Simulation summary

## Ca<sub>5</sub>TeSe<sub>4</sub> (space group Immm)
MACE-MPA-0 (machine-learned potential) results
bulk elastic modulus: 45 GPa